Calculated properties

Crystal; Space group; Method; Remark; Result
gamma′-NbCo3; -; r²SCAN; without LO-TO splitting; highest Γ-point phonon frequency 273 cm-1
RhPt4Al5; P4/m, no. 83; PET-MAD-S 1.6 (machine-learned potential); -; "C11 213.5 GPa; C12 103.8 GPa; C13 178.6 GPa; C33 160.1 GPa; C44 91.33 GPa"